Calculated properties

At the DFT-r2SCAN level, HfTaRe2 [Fm-3m] shows a density of 18.18 g/cc, a signed distance to the hull of all other phases (positive above) of 7 meV atom⁻¹, an atomisation energy per atom of 7.79 eV per atom and an electronic DOS g(E_F) of 0.54 per eV per atom.